When BaCo2F8Zn (P-1) is calculated with r²SCAN+U, the ⟨q_Bader⟩(Ba) is 1.74 e, the ⟨q_Bader⟩(Zn) is 1.53 e, the ⟨q_Bader⟩(Co) is 1.53 e and the ⟨q_Bader⟩(F) is -0.79 e.